formula; space group; theory; remark; result; experimental value
WNbS4; #187; PBE+D3(BJ); -; "ρ 6.234 g cm⁻³; mean NN distance 2.435 angstrom; a 3.223 angstrom; length of lattice vector c 11.99 angstrom; mean bond length between the Nb site and its 6 nearest neighbours 2.448 angstrom"; -
Hf2NbNiSi4; Pm; PBE; -; "ρ 8.231 g cm⁻³; mean NN distance 2.473 angstrom; a 5.113 angstrom; b-axis length 3.754 angstrom; length of lattice vector c 6.615 angstrom; conventional unit cell angle β 99.38 deg"; -
Rb2PbSeSO6; #166; r2SCAN; -; "ρ 4.819 g cm⁻³; mean NN distance 1.955 angstrom; a 5.861 angstrom; length of lattice vector c 40.66 angstrom; mean bond length between the Pb site and its 6 nearest neighbours 2.561 angstrom"; -
InGaTe2; #186; PBE+D3(BJ); -; "ρ 5.603 g cm⁻³; mean NN distance 2.695 angstrom; a 4.187 angstrom; length of lattice vector c 17.17 angstrom; mean bond length between the Te site and its 3 nearest neighbours 2.773 angstrom"; -
BaPbPBr; #25; r2SCAN; -; "ρ 4.229 g cm⁻³; mean NN distance 2.915 angstrom; a 4.264 angstrom; b-axis length 5.275 angstrom; length of lattice vector c 7.949 angstrom; mean bond length between the Br site and its 4 nearest neighbours 3.323 angstrom"; -
VNb2CN2; #71; PBE; doubtful; "ρ 7.405 g cm⁻³; mean NN distance 2.145 angstrom; a 3.079 angstrom; b-axis length 4.307 angstrom; length of lattice vector c 9.361 angstrom; mean bond length between the V site and its 6 nearest neighbours 2.162 angstrom"; -
SnTe; #62; rev-vdW-DF2; -; "ρ 6.366 g cm⁻³; mean NN distance 2.977 angstrom; a 12.30 angstrom; b-axis length 4.492 angstrom; length of lattice vector c 4.652 angstrom; shortest Sn nearest-neighbor distance 2.977 angstrom"; SnTe (Fm-3m): density 6.48 g/cm³
HfNbCN; #160; LDA; -; "ρ 11.15 g cm⁻³; mean NN distance 2.217 angstrom; a 3.148 angstrom; length of lattice vector c 15.49 angstrom; mean bond length between the Nb site and its 6 nearest neighbours 2.222 angstrom"; -
LiAg2; #227; PBE; -; "ρ 6.220 g cm⁻³; mean NN distance 2.918 angstrom; a 7.806 angstrom; mean bond length between the Li site and its 16 nearest neighbours 3.272 angstrom"; -
SrCaHf2O6; #121; PBE; -; "ρ 7.141 g cm⁻³; mean NN distance 2.174 angstrom; a 5.710 angstrom; length of lattice vector c 8.281 angstrom; mean bond length between the Hf site and its 6 nearest neighbours 2.081 angstrom"; -
Mn2Te3; #148; PBEsol; -; "ρ 7.581 g cm⁻³; mean NN distance 2.619 angstrom; a 6.618 angstrom; length of lattice vector c 17.07 angstrom; mean bond length between the Te site and its 4 nearest neighbours 2.620 angstrom"; -
AlSb; #216; r2SCAN; -; "ρ 4.179 g cm⁻³; mean NN distance 2.678 angstrom; a 6.184 angstrom; mean bond length between the Al site and its 4 nearest neighbours 2.678 angstrom"; density 4.26 g/cm³ (cubic, 298 K), a = 6.13 Å (zincblende, 293 K)